When Ba3Ga2Al3 [P6_3/mmc, no. 194] is calculated with r²SCAN (remark: without LO-TO splitting), the ω_max(Γ) is 272 1/cm.

We ran r²SCAN on TaFeB [P-62m, no. 189] (remark: without LO-TO splitting) and found that its ω_max(Γ) is 549 1/cm.

We ran r²SCAN on Rb3CuO2 [P2_1/c, no. 14] (remark: without LO-TO splitting) and found that its ω_max(Γ) is 632 1/cm.

When LaPtSbO6 [P312] is calculated with r²SCAN (remark: without LO-TO splitting), the ω_max(Γ) is 678 1/cm.